Relaxed structures from a DFT study of Ir(cod)Cp adsorbed on Ir(211)

They can include metastable forms and reference structures, such as a clean host or a free molecule. Learned potentials proposed many of the starting structures, and made any amorphous part.

A slab (C13H17Ir121), relaxed in rev-vdW-DF2 with the first 60 atoms held:
151
Lattice="13.643 0 0 -2.7286 13.3674 0 0 0 30" pbc="T T F"
Ir 6.822 0 6
Ir -0.273 1.337 6
Ir 6.276 2.674 6
Ir -0.819 4.01 6
Ir 5.73 5.347 6
Ir -1.364 6.684 6
Ir 5.184 8.02 6
Ir -1.91 9.357 6
Ir 4.639 10.694 6
Ir -2.456 12.031 6
Ir 2.183 0.446 6.788
Ir 8.732 1.782 6.788
Ir 1.637 3.119 6.788
Ir 8.186 4.456 6.788
Ir 1.091 5.792 6.788
Ir 7.64 7.129 6.788
Ir 0.546 8.466 6.788
Ir 7.094 9.803 6.788
Ir 0 11.139 6.788
Ir 6.549 12.476 6.788
Ir 11.187 0.891 7.575
Ir 4.093 2.228 7.575
Ir 10.642 3.565 7.575
Ir 3.547 4.901 7.575
Ir 10.096 6.238 7.575
Ir 3.002 7.575 7.575
Ir 9.55 8.912 7.575
Ir 2.456 10.248 7.575
Ir 9.004 11.585 7.575
Ir 1.91 12.922 7.575
Ir 0 0 8.363
Ir 6.549 1.337 8.363
Ir -0.546 2.674 8.363
Ir 6.003 4.01 8.363
Ir -1.091 5.347 8.363
Ir 5.457 6.684 8.363
Ir -1.637 8.02 8.363
Ir 4.912 9.357 8.363
Ir -2.183 10.694 8.363
Ir 4.366 12.031 8.363
Ir 9.004 0.446 9.151
Ir 1.91 1.782 9.151
Ir 8.459 3.119 9.151
Ir 1.364 4.456 9.151
Ir 7.913 5.792 9.151
Ir 0.819 7.129 9.151
Ir 7.367 8.466 9.151
Ir 0.273 9.803 9.151
Ir 6.822 11.139 9.151
Ir -0.273 12.476 9.151
Ir 4.366 0.891 9.938
Ir 10.914 2.228 9.938
Ir 3.82 3.565 9.938
Ir 10.369 4.901 9.938
Ir 3.274 6.238 9.938
Ir 9.823 7.575 9.938
Ir 2.729 8.912 9.938
Ir 9.277 10.248 9.938
Ir 2.183 11.585 9.938
Ir 8.732 12.922 9.938
Ir 13.347 1.335 10.722
Ir 6.243 2.669 10.718
Ir 12.805 4.008 10.719
Ir 5.699 5.342 10.72
Ir 12.26 6.677 10.715
Ir 5.166 8.016 10.71
Ir 11.714 9.36 10.714
Ir 4.623 10.688 10.713
Ir 11.167 12.028 10.719
Ir 4.066 13.364 10.715
Ir 2.154 0.436 11.454
Ir 8.696 1.776 11.456
Ir 1.606 3.117 11.458
Ir 8.145 4.447 11.455
Ir 1.057 5.802 11.486
Ir 7.6 7.121 11.454
Ir 0.515 8.468 11.502
Ir 7.06 9.797 11.456
Ir -0.023 11.113 11.494
Ir 6.508 12.47 11.461
Ir 11.194 0.895 12.261
Ir 4.102 2.196 12.297
Ir 10.65 3.569 12.264
Ir 3.549 4.9 12.265
Ir 10.098 6.238 12.261
Ir 2.985 7.585 12.25
Ir 9.549 8.915 12.26
Ir 2.46 10.243 12.274
Ir 9.009 11.589 12.261
Ir 1.908 12.901 12.26
Ir 11.976 8.006 13.04
Ir 6.557 1.338 13.124
Ir 13.095 2.675 13.147
Ir 5.998 4.011 13.142
Ir 12.541 5.342 13.129
Ir 5.442 6.687 13.14
Ir 4.902 9.354 13.14
Ir 11.438 10.711 13.131
Ir 4.349 12.03 13.127
Ir 13.635 0.007 13.15
Ir 8.993 0.446 13.783
Ir 1.88 1.786 13.781
Ir 8.439 3.114 13.781
Ir 1.345 4.457 13.786
Ir 7.884 5.784 13.776
Ir 7.336 8.467 13.777
Ir 6.796 11.139 13.782
Ir -0.318 12.485 13.776
Ir 0.8 7.142 13.91
Ir 0.166 9.789 14.009
Ir 4.292 0.911 14.538
Ir 10.81 2.211 14.506
Ir 3.72 3.558 14.507
Ir 10.259 4.888 14.507
Ir 3.206 6.201 14.504
Ir 9.69 7.549 14.505
Ir 2.744 8.88 14.517
Ir 9.166 10.225 14.502
Ir 8.627 12.899 14.507
Ir 2.107 11.641 14.576
H 11.756 8.696 15.413
C -0.825 8.822 15.719
C -0.005 7.551 15.862
H 4.892 11.399 15.957
H -0.616 6.65 16.065
H 6.948 0.199 16.335
H 4.571 0.543 16.318
C 2.226 12.753 16.373
Ir 1.556 9.984 16.518
H 4.212 9.345 16.879
C 4.398 11.51 16.937
H 0.199 12.314 16.88
C 3.638 12.85 16.939
C 0.893 7.909 17.02
C -0.66 9.59 16.962
C 3.65 10.227 17.212
H -1.294 10.436 17.23
C 1.211 12.035 17.208
H 1.625 7.206 17.423
H 5.218 11.57 17.681
C 0.205 8.89 17.839
H 3.583 13.276 17.957
C 2.768 10.025 18.316
H 2.769 9.019 18.749
C 1.318 12.062 18.733
H 0.329 9.07 18.905
H 0.349 11.717 19.129
H 1.44 13.102 19.091
C 2.43 11.152 19.284
H 3.347 11.729 19.491
H 2.118 10.725 20.249

A slab (C13H17Ir121), relaxed in rev-vdW-DF2 with the first 60 atoms held:
151
Lattice="13.643 0 0 -2.7286 13.3674 0 0 0 30" pbc="T T F"
Ir 6.822 0 6
Ir -0.273 1.337 6
Ir 6.276 2.674 6
Ir -0.819 4.01 6
Ir 5.73 5.347 6
Ir -1.364 6.684 6
Ir 5.184 8.02 6
Ir -1.91 9.357 6
Ir 4.639 10.694 6
Ir -2.456 12.031 6
Ir 2.183 0.446 6.788
Ir 8.732 1.782 6.788
Ir 1.637 3.119 6.788
Ir 8.186 4.456 6.788
Ir 1.091 5.792 6.788
Ir 7.64 7.129 6.788
Ir 0.546 8.466 6.788
Ir 7.094 9.803 6.788
Ir 0 11.139 6.788
Ir 6.549 12.476 6.788
Ir 11.187 0.891 7.575
Ir 4.093 2.228 7.575
Ir 10.642 3.565 7.575
Ir 3.547 4.901 7.575
Ir 10.096 6.238 7.575
Ir 3.002 7.575 7.575
Ir 9.55 8.912 7.575
Ir 2.456 10.248 7.575
Ir 9.004 11.585 7.575
Ir 1.91 12.922 7.575
Ir 0 0 8.363
Ir 6.549 1.337 8.363
Ir -0.546 2.674 8.363
Ir 6.003 4.01 8.363
Ir -1.091 5.347 8.363
Ir 5.457 6.684 8.363
Ir -1.637 8.02 8.363
Ir 4.912 9.357 8.363
Ir -2.183 10.694 8.363
Ir 4.366 12.031 8.363
Ir 9.004 0.446 9.151
Ir 1.91 1.782 9.151
Ir 8.459 3.119 9.151
Ir 1.364 4.456 9.151
Ir 7.913 5.792 9.151
Ir 0.819 7.129 9.151
Ir 7.367 8.466 9.151
Ir 0.273 9.803 9.151
Ir 6.822 11.139 9.151
Ir -0.273 12.476 9.151
Ir 4.366 0.891 9.938
Ir 10.914 2.228 9.938
Ir 3.82 3.565 9.938
Ir 10.369 4.901 9.938
Ir 3.274 6.238 9.938
Ir 9.823 7.575 9.938
Ir 2.729 8.912 9.938
Ir 9.277 10.248 9.938
Ir 2.183 11.585 9.938
Ir 8.732 12.922 9.938
Ir 13.341 1.332 10.72
Ir 6.254 2.671 10.72
Ir 12.796 4.005 10.719
Ir 5.709 5.345 10.72
Ir 12.25 6.674 10.718
Ir 5.164 8.017 10.726
Ir 11.703 9.351 10.719
Ir 4.616 10.688 10.718
Ir 11.157 12.029 10.717
Ir 4.071 13.364 10.721
Ir 2.144 0.438 11.454
Ir 8.697 1.778 11.456
Ir 1.599 3.11 11.454
Ir 8.153 4.453 11.463
Ir 1.052 5.783 11.454
Ir 7.61 7.128 11.49
Ir 0.515 8.46 11.453
Ir 7.068 9.806 11.455
Ir -0.034 11.133 11.453
Ir 6.518 12.46 11.459
Ir 11.192 0.877 12.26
Ir 4.101 2.231 12.257
Ir 10.638 3.579 12.261
Ir 3.551 4.901 12.258
Ir 10.076 6.263 12.3
Ir 3.007 7.572 12.262
Ir 9.541 8.91 12.302
Ir 2.473 10.247 12.26
Ir 9.006 11.565 12.291
Ir 1.92 12.922 12.259
Ir 6.54 1.333 13.147
Ir 13.086 2.67 13.14
Ir 5.995 4.009 13.136
Ir 12.541 5.348 13.147
Ir 5.441 6.673 13.123
Ir -1.62 8.02 13.085
Ir 4.924 9.352 13.147
Ir -2.177 10.699 13.102
Ir 4.357 12.03 13.141
Ir 10.911 13.365 13.143
Ir 8.976 0.443 13.78
Ir 1.885 1.773 13.778
Ir 8.429 3.116 13.779
Ir 1.329 4.444 13.775
Ir 0.792 7.126 13.775
Ir 7.332 8.463 13.846
Ir 0.262 9.805 13.774
Ir 6.792 11.142 13.786
Ir -0.289 12.472 13.778
Ir 7.883 5.796 13.853
Ir 4.26 0.87 14.501
Ir 10.809 2.203 14.498
Ir 3.705 3.532 14.496
Ir 10.284 4.826 14.513
Ir 3.147 6.205 14.5
Ir 2.619 8.891 14.501
Ir 2.081 11.565 14.504
Ir 8.62 12.932 14.503
Ir 9.848 7.533 14.603
Ir 9.245 10.265 14.584
H 4.968 7.913 15.753
H -1.517 8.442 16.009
H 5.498 4.471 16.172
Ir 7.544 7.29 16.19
C 11.068 8.658 16.151
C 10.541 10.039 16.244
H 11.202 10.903 16.349
H 3.87 6.041 16.59
C 5.452 7.494 16.642
H 7.828 4.601 16.709
C 10.149 7.772 16.795
C 9.188 9.943 16.753
C 5.699 5.006 17.122
H 6.168 9.468 17.088
C 7.167 5.35 17.159
C 4.795 6.244 17.198
C 8.957 8.534 17.228
H 10.458 6.84 17.266
H 8.688 10.77 17.259
C 6.17 8.428 17.438
H 5.467 4.288 17.932
C 7.721 6.216 18.131
H 4.421 6.425 18.219
H 8.788 6.089 18.337
H 8.722 8.487 18.296
C 6.364 8.238 18.923
C 6.914 6.835 19.266
H 7.044 9.017 19.302
H 5.403 8.415 19.44
H 6.089 6.158 19.532
H 7.55 6.899 20.162
